MACE-MPA-0 (machine-learned potential) run on Ti4CN3 (Cmmm, no. 65), +2.4% uniaxial strain along [001] finished: volume = 10 A^3/atom